GGA-PBEsol run on LiSbSe2 (No. 166) finished: enthalpy of formation = -0.64 eV atom⁻¹
DFT-LDA run on YFI2 (P63/mmc), -1.5% biaxial strain in the (11-20) plane finished: calculated min. direct gap = 2.358 eV
HSE run on Heusler HfPd2Sn (No. 225), biaxially strained by -0.8% in the (001) plane finished: near-Fermi-level density of states (DOS, window half-width ≈ 0.2 eV) = 0.303 states/eV per atom, Fermi velocity averaged over the Fermi surface = 6.231 10⁵ m/s, strain energy = 0.096 meV per atom, direction-averaged in-plane stress σip (positive for tension) = -0.037 GPa
GGA-PBEsol run on B2NP (No. 115), (110)-plane biaxial strain: +3%, cell clamped out of plane finished: strain energy = 26.89 meV per atom, direction-averaged in-plane stress σip (positive for tension) = 15.98 GPa
HSE run on ZnBr3 (C2) finished: average volume per atom = 36.8 Å³/atom
r2SCAN+rVV10 run on Cd2P3Pb2Sb (No. 5), with the lattice vectors of Cd2Sn2P3Sb finished: calculated Eg = 0.00 eV
r2SCAN+SOC run on AgSbSn2 (No. 123) finished: average volume per atom = 24.5 Å³/atom
HSE run on BCa2Co2Si (No. 71), biaxially strained by -2% in the (100) plane finished: average volume per atom = 17.1 Å³/atom
GGA-PBEsol run on Ag2ScSr (No. 123) finished: calculated Eg = 0.00 eV
SevenNet-l3i5 (machine-learned potential) run on CaGa2S3Se (P1) finished: average volume per atom = 25.2 Å³/atom
r2SCAN+D4 run on CdMgO3Zn (No. 164), under uniaxial strain of -3% in the [0001] direction, other dimensions fixed (remark: without LO-TO splitting) finished: highest-frequency Γ mode without LO–TO splitting = 636 cm^-1
r²SCAN run on AlAuSe2 (No. 122) (remark: doubtful) finished: ε∞ (isotropic average) = 8.404, mean long-wavelength refractive index = 2.899
r²SCAN run on GaHf4Rh (No. 123) finished: mass density = 12.82 g cm⁻³, mean NN distance = 2.862 Å, cell parameter a = 3.271 Å, lattice parameter c = 10.74 Å, ⟨d⟩ from the Ga site to its 12 NNs = 3.017 Å
r2SCAN+D3(BJ) run on P2S3 (P21/c) finished: mean interatomic distance between phosphorus and its 3 nearest neighbouring atoms = 2.136 Å
HISS run on Al2AsIn2N2P (No. 25) finished: lowest optical phonon frequency at Γ (imaginary shown as negative) = 93.77 cm^-1
r²SCAN run on NaRbTe (No. 129) finished: calculated min. direct gap = 2.569 eV